With LAK on r2SCAN geometries, we obtain for an O atom (bonded to 1 Ga and 2 Zn; 2.37 Å from the defect) at an O vacancy holding one H (charge +1; as H on metal; the missing O was bonded to 2 Ga and 2 Zn; nearest metals Ga at 1.7 Å, Ga at 2.2 Å, Zn at 2.5 Å, Zn at 2.5 Å and Zn at 2.9 Å) in Ga-Zn-O in the amorphous phase (Ga:Zn at. ratio 2:1) (remark: such values missed their lab check; a learned potential made the glass) a quadrupole coupling C_Q of ¹⁷O of 5.10 MHz.

Calculations on hexafluoroacetylacetone (enol) adsorbed on hydroxylated rutile SnO2(110), with 4.7 terminal OH and 4.7 bridging OH per nm² (intact molecule, surface coverage 0.78 nm^-2) with ωB97M-V//r2SCAN+rVV10 (remark: not checked against measurements; depends on the slab's thickness) yield an adsorption energy (negative if bound) of -0.84 eV.

With RPBE ΔSCF on r2SCAN+rVV10 geometries, we obtain for a W atom (in Cl2W; bonded to 2 Cl, and to 4 Mo of the surface) of reacted WCl6 (split into Cl2W (on Mo) and 4 × Cl (on Mo)) on bare Mo(110) (coverage 0.89 per nm²) (remark: its lab check passed, but had no case like this; its calibration, in a metal, may not carry over; other products may be lower; less sure for a transition metal in a compound) a core-level W 4f7/2 binding energy (from the Fermi level, calibrated to one measured line) of 31.16 eV.

With r2SCAN ΔSCF on HSE06 geometries, we obtain for an O atom (bonded to 3 Hf at 2.03 to 2.12 Å; 2.4 Å from the defect's centre; 3.2 Å into the amorphous HfO2 from the interface) at an O vacancy (charge 0; 5.5 Å into the amorphous HfO2 from the interface) in a stack of all-amorphous HfO2-on-In3GaZn2O8 stack (remark: atoms' shifts narrowly missed their lab check; one small model of the interface) a core-level O 1s binding-energy shift (relative to the same atom without the defect) of 0.05 eV.

With rev-vdW-DF2, we obtain for SiCl2 adsorbed on Si-terminated Mo3Si(110) precovered with 4.4 Cl per nm² (1.35 nm² cell) a net Bader charge on the adsorbate of -0.25 e, a work function change on adsorption of 0.01 eV and a highest harmonic wavenumber of the adsorbate of 544 cm-1.

With ωB97M-V//ωB97X-D3(BJ), we obtain for the gas-phase dissociation LaCl3(thf)⁻ → LaCl3⁻ + THF (thf: tetrahydrofuran) (remark: not checked against measurements) a dissociation energy at 0 K of 0.49 eV.

Calculations on the reaction SnH4(g) → SnH3* + H* (dissociative adsorption; SnH3 goes to the Ge rest atom and H to the Ge adatom) at an adatom and the nearest rest atom (bare Ge and bare Ge) on clean Ge(111) 2×2 surface with Ge adatoms (1.66 nm² supercell) with transition-state theory on HSE06-D3(BJ)//r2SCAN+rVV10 (remark: r2SCAN+rVV10 missed its lab check on barriers; a barrierless path may exist; a lower path may exist) yield a log10 of the rate of crossing the barrier in s⁻¹ (from the gas at 1 Torr, per free site, 300 °C) of 1.5, a log10 of the rate of crossing the barrier in s⁻¹ (from the gas at 1 Torr, per free site, 400 °C) of 1.6, a log10 of the rate of crossing the barrier in s⁻¹ (from the gas at 1 Torr, per free site, 500 °C) of 1.7, a log10 of the rate constant of crossing the barrier in s⁻¹ (from the adsorbed state, 300 °C) of 7.0, a log10 of the rate constant of crossing the barrier in s⁻¹ (from the adsorbed state, 400 °C) of 7.6 and a log10 of the rate constant of crossing the barrier in s⁻¹ (from the adsorbed state, 500 °C) of 8.0.

Calculations on the reaction N-ZrCl(NH2)2* + NH3 → N-Zr(NH2)3* + HCl (co-reactant's ligand exchange; following N-H* + ZrCl4 → N-ZrCl3* + HCl and then N-ZrCl3* + NH3 → N-ZrCl2(NH2)* + HCl and then N-ZrCl2(NH2)* + NH3 → N-ZrCl(NH2)2* + HCl; the grafted Zr is bonded to one N and three NH2 of the surface) on (0001) surface of β-Si3N4 covered with NH2 (6.0 nm⁻²) and NH (6.0 nm⁻²) (cell area 1.50 nm²) with HSE06-D3(BJ)//r2SCAN+rVV10 yield a calculated gap of the thin slab with its surface states (before the step) of 4.57 eV, a highest occupied level of the slab (before the step, relative to vacuum) of -5.84 eV, a lowest unoccupied level of the slab (before the step, relative to vacuum) of -1.27 eV, a calculated gap of the thin slab with its surface states (after the step, with any gaseous product gone) of 4.15 eV, a highest occupied level of the slab (after the step, with any gaseous product gone, relative to vacuum) of -5.11 eV and a lowest unoccupied level of the slab (after the step, with any gaseous product gone, relative to vacuum) of -0.96 eV.

With RPBE on rescaled r2SCAN geometries, we obtain for an unsupported (111) film with a thickness of 1.91 nm, made of cubic NTa in Fm-3m, cubic (15-layer slab, Ta-terminated on both sides) (remark: this method missed its lab check on elements' work functions) a work function of 4.78 eV.

With r2SCAN, we obtain for halite-structured Al0.75Sc0.25N with a cation-site Hf occupancy of 2.08% and an anion-site C occupancy of 2.08% (zero external stress, random alloy modelled by one Al35Sc12HfCN47 SQS) (remark: the same calculation in r2SCAN+rVV10 missed its lab check) an energy relative to the wurtzite phase of 196.8 meV per formula unit.

Calculations on initially clean Pd(111) after adsorption of 1.3 F atoms per nm² (0.79 nm² supercell) with r2SCAN+rVV10 (remark: its electronic state is in doubt; r2SCAN+rVV10's magnetism here may be an artefact) yield a mean Bader charge (added F bonded to 3 Pd, in an fcc hollow) of -0.64 e and a mean F-Pd bond length (added F bonded to 3 Pd, in an fcc hollow) of 2.235 Å.

With LAK on r2SCAN geometries, we obtain for an In atom (bonded to 6 O; 3.97 Å from the defect) at interstitial H (charge -1; as a hydroxyl; nearest metals In at 2.5 Å, In at 2.7 Å, In at 2.8 Å, Ga at 2.8 Å and Ga at 2.9 Å) in a-InGaZnO (In:Ga:Zn = 10:1:1) (remark: such values missed their lab check, which had only other elements; a learned potential made the glass; it may ionize in a larger cell; metals trap two of the electrons, and in HSE06 such forms are almost never as stable as charge +1) a quadrupole coupling C_Q of ¹¹⁵In of -195 MHz.

Calculations on the ligand-exchange pathway from WOF4 + BCl3 to WOClF3 + BCl2F in the gas phase with ωB97X-D3(BJ) yield a transition-state entropy at 298 K and 1 bar (relative to the separated reactants, singlet path, step 2 of 2) of -162.2 J/(mol K) and a zero-point contribution to the transition-state enthalpy (relative to the separated reactants, singlet path, step 2 of 2) of 2.5 kJ/mol.

With PBEsol ΔSCF on r2SCAN+rVV10 geometries, we obtain for a surface O atom (bonded to Si, and to Al of the adsorbate; accepting an H bond from O; 0.2 Å below the adsorbate-free surface's top heavy atom) beside the adsorbed product of the step O-H* + AlMe3 → O-AlMe2* + CH4 on SiO2(0001) (α-quartz, 9.7 geminal silanols/nm²) (at a coverage of 0.70/nm²) (remark: its lab check passed, but had no case like this; the product may have lower forms) a core-level O 1s binding energy (from the vacuum level of the adsorbate-free surface, calibrated to one measured line) of 536.78 eV and a core-level O 1s binding-energy shift (relative to the substrate's own line) of -1.20 eV.

With LAK ΔSCF on r2SCAN geometries, we obtain for a Zn atom (neighbours O at 1.92, 1.97, 2.00 and 2.20 Å; nearest metal Ga at 2.89 Å; 2.12 Å from the defect) at an O vacancy (charge +2; the missing O was bonded to 2 Ga and 1 Zn; nearest metals Ga at 1.9 Å, Zn at 2.1 Å, Ga at 2.6 Å, Ga at 3.2 Å and Zn at 3.3 Å) in a-InGaZnO (In:Ga:Zn = 1:3:2) (remark: not checked against measurements; a learned potential made the glass; without the cell's charged background, about 0.2 eV higher per unit of positive charge) a core-level Zn 2p binding-energy shift (relative to its element's mean in the defect-free film) of 0.80 eV.

Calculations on the reactant complex of the gas-phase oxidative addition Ru(acac)2(CO) + N2H4 → Ru(acac)2(NH2)2(CO) (singlet; acac: acetylacetonate) with ωB97X-D3(BJ) yield an entropy at 298 K and 1 bar relative to the separated reactants of -166.6 J/(mol K) and a total Hirshfeld charge on the first reactant's atoms of -0.20 e.

Calculations on the reaction Zn-O + NH3 → Zn-NH2 + H-O of one molecule with one Zn-O bond in amorphous phase of InGaZnO4 (at one 1.97 Å bond picked for a low transition state, with the attacked Zn bonded to 5 O, and the leaving O to 2 Zn, 1 Ga and 1 In at angles of 91°, 104° and 148° to the bond) with rev-vdW-DF2 on r2SCAN+rVV10 geometries (remark: not checked against measurements; a learned potential made the glass; other bonds change too; the search is unsure in glasses with a metal; includes a lasting rearrangement of the glass) yield an energy of the molecule beside the bond before it reacts (relative to the free gas and the empty glass) of -0.54 eV.

Calculations on the aqueous cleavage of the Al-Sb bond of AlCl2(H2O)-SbH2 (a cluster model of AlSb) by acid hydrolysis with H3O⁺ (3 further explicit waters, etchant at 1 mol/L, hydrolysis) with LC-ωPBE-D3(BJ)/SMD//B3LYP-D4 (remark: this method missed its lab check; the metal has fewer neighbors than in many solids, so may react far more easily than its film; the metal may hold too few waters; ωB97M-V's barriers on metals are below measured ones) yield a Gibbs energy barrier at 25 °C (largest rise from the reactants or any minimum reached first) of 36.3 kJ/mol and a log10 of the Eyring rate per bond in s⁻¹ (25 °C, 1 mol/L of etchant) of 6.4.

Calculations on Ti on Ga's site in zinc-blende GaAs in F-43m (charge -1, spin 1, about Td symmetry, nucleus: As with 3 Ga at 2.42 to 2.43 Å and 1 Ti at 2.54 Å, 2.54 Å from the atom with the most spin, mean of 4 alike) with DD-PBE0 on HSE06 geometries (remark: the isotropic part lacks core polarization) yield an isotropic ⁷⁵As hyperfine coupling a of -41.2 MHz and an axial ⁷⁵As hyperfine coupling b (A∥ = a + 2b) of -1.97 MHz.

Calculations on gaseous SiHF(CH3)2 with ωB97X-D3(BJ) yield a dipole moment of 1.92 D.

Calculations on an ordered monolayer of the thiol C10H5F17S (R-SH → RS* + H*, R = 1H,1H,2H,2H-perfluorodecyl, H* on a surface anion) on bare (001)-oriented monoclinic ZrO2 surface (molecular coverage 2.48 nm⁻², 2 per periodic cell) with rev-vdW-DF2 (remark: includes a rearrangement of the surface) yield a number of gauche bonds in the tails of 0 per cell, a mean number of bonds to the surface of 1.5 per molecule and a mean bond length from the molecule's S to the surface's Zr of 2.66 Å.

Calculations on a ferroelectric o-phase (Pca21) Hf0.5Zr0.5O2 (001) layer between two grounded Mo (110) contacts (8 cation planes thick, ordered alloy, bcc Mo strained to fit the film, single domain, polarization counted from cubic fluorite, with In in place of all the outermost cations and 1/2 O removed for each outermost cation at its top interface, polarized away from the top interface) with PBEsol on r2SCAN+rVV10 geometries (remark: the same calculation in HSE06 missed its lab check; an interface reacted) yield an electron barrier (interface that the polarization points away from) of 2.94 eV, an electron barrier (interface that the polarization points toward) of 1.16 eV, a hole barrier (interface that the polarization points away from) of 0.97 eV and a hole barrier (interface that the polarization points toward) of 2.75 eV.

Calculations on a W interstitial in orthorhombic Sb2Se3 with r2SCAN+rVV10 with HSE06 band edges (remark: a lower state may be missing; spin-orbit coupling matters here, and is left out; less sure for a partly filled d or f shell; a charge may not be stable) yield a transition level above valence band (-3/-4) of 1.19 eV and a transition level below conduction band (-3/-4) of 0.22 eV.

With r2SCAN+rVV10, we obtain for antipolar orthorhombic Hf0.5Zr0.5O2 (Pbca) with 12.5% of the cations replaced by Gd and 6.25% of the anions by F (zero external stress, random alloy modelled by one Hf14Zr14Gd4O60F4 SQS) a volume per cation site of 34.32 Å³.